DFT results

vdW-DF predicts that Ni2SnSb (11-20) (No. 187) (9.8 Å film) has an electronic density of states near the Fermi level (within about 0.2 eV) of 0.633 states/eV per atom.
DFT-r2SCAN predicts that Nb5Cr (010) (No. 65) (6.7 Å film) (remark: doubtful) has an electronic density of states near the Fermi level (within about 0.2 eV) of 1.202 states/eV per atom.
DFT-HSE06 gives Cd5HgO6 (010) (No. 12) (5.0 Å film) an electronic density of states near the Fermi level (within about 0.2 eV) of 0.245 states/eV per atom.
DFT-PBEsol gives Ta6WC7 (100) (No. 12) (9.8 Å film) an electronic density of states near the Fermi level (within about 0.2 eV) of 0.408 states/eV per atom.
DFT-PBEsol predicts that TaNbMoCr (110) (No. 216) (6.6 Å film) has an electronic density of states near the Fermi level (within about 0.2 eV) of 1.217 states/eV per atom, a spin polarization around the Fermi energy of 2.78 % and a maximum atom-resolved spin moment of 1.518 μB.
DFT-PBEsol gives the (010) face of TiTe (titanium monotelluride) (No. 62) (11.0 Å film) an electronic density of states near the Fermi level (within about 0.2 eV) of 0.893 states/eV per atom.
DFT-HSE06 gives a thin (10-10)-oriented layer of Mg3La3PdIn2 (about 13 Å thick (on the ordered crystal's own axes)) an electronic density of states near the Fermi level (within about 0.2 eV) of 0.853 states/eV per atom.
DFT (LDA) gives the (001) surface of beta-BiFeO3 (Pnma) (10.7 Å film) (remark: not the ground state) an electronic density of states near the Fermi level (within about 0.2 eV) of 0.559 states/eV per atom, a spin polarization around the Fermi energy of -66.17 % and a maximum atom-resolved spin moment of 2.936 μB.